Compound	Space group	Theory	Remark	Specific surface energy [J m-2]
Zr3Sb(120) slab	P42/n, #86	DFT-PBEsol	-	1.6
Cd2Hg(01-11) slab	P-3m1, #164	r2SCAN+rVV10	-	0.5
zincblende BP(331) slab	F-43m, #216	DFT-r2SCAN	may be polar	2.4
triclinic V2CuO6(011) slab	-	r2SCAN+U+rVV10	-	1.1
GaCuBPO6(11-1) slab	Cc, #9	DFT-r2SCAN	-	0.7
Zr3C2As2(0001) slab	P-3m1, #164	DFT-r2SCAN	-	0.2
Rh2Y(21-30) slab	P63/mmc, #194	DFT-r2SCAN	-	1.9
PbGe7O16(011) slab	P2, #3	DFT-r2SCAN	-	0.8
KGe2As3O12(02-27) slab	R-3, #148	DFT-PBEsol	-	0.7
Al2ScGe2(01-13) slab	P-3m1, #164	DFT-r2SCAN	-	0.7
Al7Pd16Hf6(110) slab	Fm-3m, #225	DFT-r2SCAN	-	1.7
Al5C3N(0001) slab	P63/mmc, #194	DFT-r2SCAN	-	1.0